Simulation summary

elpasolite Cs2NaLaCl6 (Fm-3m), Ca substituting for Na, 1 in 4 by PBEsol (remark: doubtful: the moment doesn't fit the electron count, so bands are partly filled on this k-mesh) -> total magnetic moment per cell 0.565 μ_B, largest on-site spin moment 0.080 μ_B
calcium metavanadate (C2/m, No. 12), neutral Ca_{i}, supercell of 27 atoms by PBE+U -> total magnetic moment per cell 2 μ_B, largest on-site spin moment 0.902 μ_B